{"formula": "SrCu", "sg": "R-3m", "case": "uniaxially strained by -3% along [0001]", "xc": "SevenNet-l3i5 (machine-learned potential)", "E_strain [meV/atom]": 2.357, "uniaxial stress (+ tensile, − compressive) [GPa]": -0.792}
{"formula": "GaAl3P2As2", "sg": "Pmm2", "xc": "GFN1-xTB (tight binding)", "mean atomic volume [A^3/atom]": 22}
{"formula": "BaMg3O4", "sg": "Pm-3m", "xc": "GGA-PBEsol", "Hill shear modulus [GPa]": 61.63, "isotropic Young's modulus in the Voigt–Reuss–Hill (VRH) scheme [GPa]": 156.0, "maximum phonon frequency at Γ (simulation cell) [cm-1]": 556.1, "Poisson's ratio (Voigt–Reuss–Hill average)": 0.266, "polycrystalline P-wave velocity [km/s]": 6.751, "polycrystalline shear wave velocity [km/s]": 3.813}
{"formula": "Cd3Sn3BiAs2Sb3", "sg": "Cm", "xc": "HSE", "mean atomic volume [A^3/atom]": 33}